Computed values

pyrite-type silicon dioxide, external pressure of 3 GPa; HSE; calculated bandgap energy 6.8 eV; vs observed: SiO2 (phase not stated) at ambient pressure: band gap = 9.0 eV (indirect)
Al4Se3S3 [Cm], under uniaxial strain of +0.5% in the [001] direction; evGW0@PBEsol; calculated bandgap energy 2.5 eV